At the r2SCAN+rVV10 level, the reaction O-H* + MoOCl4 → O-MoOCl3* + HCl (first ligand exchange) on α-cristobalite SiO2(101) surface with a single-silanol density of 4.9 nm⁻² (1.63 nm² surface cell) (remark: this method missed its lab check on barriers) shows an energy barrier measured from the adsorbed state of 0.60 eV, a transition-state energy relative to the separated reactants of -0.33 eV, a barrier for the back reaction of the adsorbed products of 0.46 eV and a ΔE‡_overall, largest rise from any state to a subsequent one, desorption step included of 0.86 eV.

According to r2SCAN+rVV10, the etch step (*Si)SiF3 + F(g) → *Si• + SiF4(g) (F• breaking the last Si-Si back bond; once the site has reacted with 2 F2; Ge in place of one of the site's Si neighbours) on Si(100)-(2×1), with one F on each dimer atom (1.18 nm² cell) (remark: this method missed its lab check on barriers; no saddle was found; semilocal DFT tends to lower or remove radicals' barriers) has an activation barrier from the start of the path of 0.00 eV.